Calculated properties

YZn$_3$N$_3$ (No. 194), P dopant on a N site (6-fold site), 1/18 substitution by r2SCAN => computed largest gap near E$_F$ 0.873 eV, computed E$_{gap}$ (HOMO-LUMO) 0.873 eV
MgZnSe2 (Cm), neutral Mg-on-Zn antisite (site 2 of 3), 24-atom cell by DD-r²SCANH => computed largest gap near E$_F$ 3.592 eV, computed E$_{gap}$ (HOMO-LUMO) 3.592 eV
Mg$_4$CdZnSe$_6$ (No. 10), neutral vacancy on the Cd sublattice, supercell of 48 atoms by HSE06 => computed largest gap near E$_F$ 1.504 eV, computed E$_{gap}$ (HOMO-LUMO) 0.000 eV
Hg$_3$Zn$_3$Se$_2$Te$_4$ (No. 25), neutral vacancy on the Hg sublattice (site 2 of 3), supercell of 24 atoms by B3LYP => computed largest gap near E$_F$ 1.430 eV, computed E$_{gap}$ (HOMO-LUMO) 1.430 eV
CuZnF5 (C2/c) by HSE06 (remark: not the ground state) => computed largest gap near E$_F$ 3.597 eV, computed E$_{gap}$ (HOMO-LUMO) 2.155 eV, maximum site-projected spin moment 1.324 μ_B
ZnO (zinc monoxide) (No. 156) by r²SCAN0 => computed largest gap near E$_F$ 3.501 eV, computed E$_{gap}$ (HOMO-LUMO) 3.501 eV [measured: ZnO (adamantine, P63mc): band gap = 3.3 eV (300 K)]
cinnabar-type mercury(II) selenide by HSE06+D3(BJ) => computed largest gap near E$_F$ 1.207 eV, computed E$_{gap}$ (HOMO-LUMO) 1.207 eV [measured: HgSe (F-43m): band gap = 0.0 eV (zero-gap material)]
Ba$_2$CN$_2$I$_2$ (No. 12) by LDA => computed largest gap near E$_F$ 3.551 eV, computed E$_{gap}$ (HOMO-LUMO) 3.551 eV